Computed values

| Crystal | System | Theory | Hf-C distance (bond that the reaction breaks) [Å] | Hf-C Mayer bond order (bond that the reaction breaks) | H-O distance (shorter bond that the reaction breaks) [Å] | H-O Mayer bond order (shorter bond that the reaction breaks) | H-O distance (longer bond that the reaction breaks) [Å] | H-O Mayer bond order (longer bond that the reaction breaks) |
|---|---|---|---|---|---|---|---|---|
| an intermediate of the gas-phase reaction Hf(CH3)2Cp2 + HOSiH2OSiH2OH → Hf(OSiH2OSiH2OH)(CH3)2Cp + CpH | singlet, whose only reacting bonds are the old H-O and the new H-C; path: direct proton transfer from the second OH; second reactant: a molecular model of a pair of neighbouring silanols; surface modeled: silica | ωB97X-D3(BJ) | 4.57 | 0.00 | 0.97 | 0.86 | 2.54 | 0.00 |